{"formula": "As in GaN", "xc": "HSE06 multiphonon capture (equal parabolas, linear coupling) plus radiative capture", "log₁₀ of the hole capture coefficient Cp [cm³/s]": -6.78}